| compound | symmetry | system | theory | remark | result | experiment |
|---|---|---|---|---|---|---|
| CuAg₃Ge₂Se₂Te₄ | P1 | - | r2SCAN | - | mass per unit volume 5.885 g/cm³; mean nearest-neighbour (NN) spacing 2.539 Å; cell length a 7.016 Å; cell length b 7.410 Å; cell length c 7.493 Å; mean Ag–neighbor distance (4 nearest neighbors) 2.752 Å | - |
| ordered Cs₀.₅Rb₁.₅S | P4̄m2 | - | r2SCAN | - | mass per unit volume 3.076 g/cm³; mean nearest-neighbour (NN) spacing 3.401 Å; cell length a 5.573 Å; cell length c 7.881 Å; S-site bond length averaged over the 8 nearest neighbours 3.413 Å | - |
| Ba₂TaVN₆ | Amm2 | - | r2SCAN | - | mass per unit volume 5.873 g/cm³; mean nearest-neighbour (NN) spacing 1.844 Å; cell length a 5.895 Å; cell length b 4.308 Å; cell length c 13.15 Å; mean V–neighbor distance (4 nearest neighbors) 1.820 Å | - |
| La4Pt | P2/m | - | PBEsol | - | mass per unit volume 7.557 g/cm³; mean nearest-neighbour (NN) spacing 2.881 Å; cell length a 6.381 Å; cell length b 3.983 Å; cell length c 6.500 Å; lattice parameter β (conventional cell) 92.97 ° | - |
| Lu₄S₄TeSe | C2/m | - | r2SCAN | - | mass per unit volume 6.384 g/cm³; mean nearest-neighbour (NN) spacing 2.697 Å; cell length a 6.616 Å; cell length b 12.75 Å; cell length c 6.616 Å; lattice parameter β (conventional cell) 105.4 ° | - |
| GaSb (gallium(III) antimonide) | Pa3̄ | - | r2SCAN | - | mass per unit volume 5.997 g/cm³; mean nearest-neighbour (NN) spacing 2.630 Å; cell length a 7.513 Å; Sb-site bond length averaged over the 4 nearest neighbours 2.689 Å | GaSb (zincblende, F-43m): density = 5.614 g/cm³ |
| CdHfAs₂ | R3̄m | - | r2SCAN | - | mass per unit volume 8.401 g/cm³; mean nearest-neighbour (NN) spacing 2.763 Å; cell length a 3.904 Å; cell length c 19.80 Å; Cd-site bond length averaged over the 6 nearest neighbours 2.857 Å | - |
| Ti₂GaC | R3m | - | r2SCAN | - | mass per unit volume 5.402 g/cm³; mean nearest-neighbour (NN) spacing 2.284 Å; cell length a 3.059 Å; cell length c 20.20 Å; C-site bond length averaged over the 6 nearest neighbours 2.105 Å | - |
| Ni2P | Fm-3m | - | r2SCAN | - | mass per unit volume 6.997 g/cm³; mean nearest-neighbour (NN) spacing 2.253 Å; cell length a 5.203 Å; Ni-site bond length averaged over the 4 nearest neighbours 2.253 Å | Ni2P (hexagonal, P-62m): density = 7.33 g/cm³ (theoretical density) |
| CaSc2Pd3 | P4/mmm | - | r2SCAN | - | mass per unit volume 6.487 g/cm³; mean nearest-neighbour (NN) spacing 2.846 Å; cell length a 3.332 Å; cell length c 10.36 Å; mean distance between the Pd site and its first-shell neighbors 3.067 Å | - |
| Po3TeCl4 | Cm | - | r²SCAN+D3(BJ) | - | mass per unit volume 6.014 g/cm³; mean nearest-neighbour (NN) spacing 2.696 Å; cell length a 13.79 Å; cell length b 4.198 Å; cell length c 10.52 Å; lattice parameter β (conventional cell) 125.7 ° | - |
| ordered Cs₀.₇₅Rb₁.₂₅Te | Pm | - | r2SCAN | - | mass per unit volume 3.731 g/cm³; mean nearest-neighbour (NN) spacing 3.692 Å; cell length a 9.173 Å; cell length b 5.710 Å; cell length c 11.36 Å; lattice parameter β (conventional cell) 90.45 ° | - |
| Au₄CuGaAs | P4/mmm | - | r2SCAN | - | mass per unit volume 13.44 g/cm³; mean nearest-neighbour (NN) spacing 2.716 Å; Au-site bond length averaged over the 11 nearest neighbours 2.877 Å | - |
| NaAcPb₂Se₄ | I4/mmm | - | r2SCAN | - | mass per unit volume 6.820 g/cm³; mean nearest-neighbour (NN) spacing 3.099 Å; cell length a 6.199 Å; cell length c 12.42 Å; mean Se–neighbor distance (6 nearest neighbors) 3.101 Å | - |
| ordered Mg₀.₇₅Zn₀.₂₅Te | R3̄m | - | r2SCAN | - | mass per unit volume 5.247 g/cm³; mean nearest-neighbour (NN) spacing 2.937 Å; cell length a 4.168 Å; cell length c 40.94 Å; Te-site bond length averaged over the 6 nearest neighbours 2.950 Å | - |
| ordered Hg₀.₅Zn₀.₅S | Pmc2₁ | - | r2SCAN | - | mass per unit volume 6.077 g/cm³; mean nearest-neighbour (NN) spacing 2.391 Å; cell length a 3.952 Å; cell length b 6.953 Å; cell length c 6.565 Å; S-site bond length averaged over the 4 nearest neighbours 2.451 Å | - |
| Sn₂PbSi | I4̄2d | - | r2SCAN | - | mass per unit volume 6.083 g/cm³; mean nearest-neighbour (NN) spacing 2.694 Å; cell length a 6.393 Å; cell length c 12.63 Å; mean Pb–neighbor distance (4 nearest neighbors) 2.904 Å | - |
| rock-salt CaO | Fm-3m | -1% biaxial strain in the (110) plane | r2SCAN | - | mass per unit volume 3.397 g/cm³; mean nearest-neighbour (NN) spacing 2.381 Å; shortest O–neighbor distance in the first coordination shell 2.381 Å; maximum first-shell O–neighbour separation r_max 2.400 Å; perpendicular strain ε_⊥ along the (110) normal 0.581 % | unstrained CaO (lime, cubic, Fm-3m): density = 3.32 g/cm³ |
| Mo₂RuNi | Pmmm | - | r2SCAN | - | mass per unit volume 10.58 g/cm³; mean nearest-neighbour (NN) spacing 2.655 Å; cell length a 2.735 Å; cell length b 3.786 Å; cell length c 5.328 Å; Ru-site bond length averaged over the 12 nearest neighbours 2.695 Å | - |
| cubic perovskite caesium calcium bromide | - | under uniaxial strain of +1% in the [001] direction | r2SCAN | - | mass per unit volume 3.651 g/cm³; mean nearest-neighbour (NN) spacing 3.095 Å; shortest Ca–neighbor distance in the first coordination shell 2.852 Å; maximum first-shell Ca–neighbour separation r_max 2.885 Å; mean transverse strain ε_trans -0.149 % | CsCaBr3 (Pm-3m): density = 3.72 g/cm³ (Eu2+-doped) |
| Ti₃NbMoSi₃ | P4mm | - | r2SCAN | - | mass per unit volume 5.641 g/cm³; mean nearest-neighbour (NN) spacing 2.629 Å; cell length a 3.702 Å; cell length c 8.949 Å; Si-site bond length averaged over the 12 nearest neighbours 2.809 Å | - |
| Sc₃Ag₂Al | P3̄m1 | - | r2SCAN | - | mass per unit volume 5.271 g/cm³; mean nearest-neighbour (NN) spacing 2.891 Å; cell length a 4.812 Å; cell length c 5.930 Å; Sc-site bond length averaged over the 14 nearest neighbours 3.153 Å | - |
| HfZr₂S₆ | C2/m | - | r2SCAN | - | mass per unit volume 4.441 g/cm³; mean nearest-neighbour (NN) spacing 2.535 Å; cell length a 18.81 Å; cell length b 3.704 Å; cell length c 5.940 Å; lattice parameter β (conventional cell) 90.56 ° | - |
| V₂W₃CN₄ | P3m1 | - | r2SCAN | - | mass per unit volume 12.46 g/cm³; mean nearest-neighbour (NN) spacing 2.130 Å; cell length a 2.838 Å; cell length c 13.78 Å; V-site bond length averaged over the 6 nearest neighbours 2.105 Å | - |
| In3S | R-3m | - | r2SCAN | - | mass per unit volume 6.200 g/cm³; mean nearest-neighbour (NN) spacing 2.894 Å; cell length a 3.881 Å; S-site bond length averaged over the 6 nearest neighbours 2.824 Å | - |
| Ga₄AsN₃ | P4̄3m | - | r2SCAN | - | mass per unit volume 5.914 g/cm³; mean nearest-neighbour (NN) spacing 2.057 Å; cell length a 4.808 Å; mean As–neighbor distance (4 nearest neighbors) 2.272 Å; mean N–neighbor distance (4 nearest neighbors) 2.027 Å | - |
| CaAuNiGe₂ | I4̄m2 | - | r2SCAN | - | mass per unit volume 7.964 g/cm³; mean nearest-neighbour (NN) spacing 2.643 Å; cell length a 4.242 Å; cell length c 10.22 Å; Ni-site bond length averaged over the 4 nearest neighbours 2.492 Å | - |
| Zr₆Si₂Al | P6̄2m | - | r2SCAN | - | mass per unit volume 5.721 g/cm³; mean nearest-neighbour (NN) spacing 2.818 Å; cell length a 7.448 Å; cell length c 3.809 Å; Si-site bond length averaged over the 9 nearest neighbours 2.894 Å | - |
| MoRhAl | I4mm | - | PBEsol | - | mass per unit volume 8.902 g/cm³; mean nearest-neighbour (NN) spacing 2.601 Å; cell length a 2.835 Å; cell length c 10.48 Å; Al-site bond length averaged over the 12 nearest neighbours 2.705 Å | - |
| IrRh3Cu | Cm | - | r2SCAN | - | mass per unit volume 13.95 g/cm³; mean nearest-neighbour (NN) spacing 2.647 Å; cell length a 8.433 Å; cell length b 3.774 Å; cell length c 5.959 Å; lattice parameter β (conventional cell) 134.9 ° | - |
| Al₅InSbAs₅ | Cm | - | r2SCAN | - | mass per unit volume 4.045 g/cm³; mean nearest-neighbour (NN) spacing 2.498 Å; cell length a 7.136 Å; cell length b 12.40 Å; cell length c 7.320 Å; lattice parameter β (conventional cell) 108.9 ° | - |
| ReFePd | P3m1 | - | PBEsol | not the ground state; doubtful | mass per unit volume 14.64 g/cm³; mean nearest-neighbour (NN) spacing 2.537 Å; cell length a 2.661 Å; cell length c 6.442 Å; Pd-site bond length averaged over the 12 nearest neighbours 2.692 Å | - |